Computed values

According to rev-vdW-DF2, dmap adsorbed on Al/Cu-terminated η2-CuAl(001) (axes b < c < a) (dmap: 1-dimethylamino-2-propoxide) has a shortest bond from adsorbate O to surface Al of 1.88 Å, a shortest bond from adsorbate N to surface Al of 2.19 Å, a C-C bond length within the adsorbate of 1.52 Å, a C-O bond length within the adsorbate of 1.43 Å and a longest C-N bond length within the adsorbate of 1.49 Å.